Calculated properties

CO2 (space group I-42d)
functional: r²SCAN
E_f: -1.0 eV per atom

LuIn3 (space group Pm-3m)
functional: SCAN
remark: doubtful: it includes the strain energy of another functional's geometry
E_f: -0.5 eV per atom

Ga1 Ge2 Sb1 Te5 (space group P3m1, #156)
functional: rev-vdW-DF2
E_f: -0.1 eV per atom

pauflerite (VSO5)
functional: PBE+U
E_f: -2.1 eV per atom
observed: VSO5 (phase not stated): formation enthalpy = -1309 kJ/mol (298 K)

YInGaN3 (space group C2/m)
functional: optB88-vdW
remark: doubtful: it includes the strain energy of another functional's geometry
E_f: -0.6 eV per atom

YNi4Zn8 (space group I4/mmm)
functional: PBE
E_f: -0.3 eV per atom

Ga1 Se1 Te1 Tl1 (space group Fmmm, #69)
functional: PBE
remark: doubtful: it includes the strain energy of another functional's geometry
E_f: -0.4 eV per atom

ordered CuGa0.5Al0.5Se2 (space group I-4, #82)
functional: r²SCAN
remark: doubtful: it includes the strain energy of another functional's geometry
E_f: -0.7 eV per atom

In1 Mo3 Se3 (space group P63/m, #176)
functional: PBE
remark: doubtful: it includes the strain energy of another functional's geometry
E_f: -0.4 eV per atom

Li2 Nb1 O6 Sb1 (space group R3, #146)
functional: PBE
E_f: -1.9 eV per atom

C3 Ge2 Nb1 Si4 (space group P3m1, #156)
functional: optB86b-vdW
remark: doubtful: it includes the strain energy of another functional's geometry
E_f: 0.1 eV per atom

HfRh3 (space group Pm-3m)
functional: PBEsol
E_f: -0.8 eV per atom

As2 Cs2 Sn1 (space group Ibam, #72)
functional: SCAN
remark: doubtful: it includes the strain energy of another functional's geometry
E_f: -0.5 eV per atom

Lu1 Nb1 O8 Si2 (space group I-4m2, #119)
functional: PBE
remark: doubtful: it includes the strain energy of another functional's geometry
E_f: -2.9 eV per atom

Sc2AlSb3 (space group P-6m2)
functional: r²SCAN
remark: doubtful: it includes the strain energy of another functional's geometry
E_f: -0.6 eV per atom

ordered In0.5Ga0.25Al0.25Sb (space group Pm, #6)
functional: PBE+D3(BJ)
remark: doubtful: it includes the strain energy of another functional's geometry
E_f: -0.1 eV per atom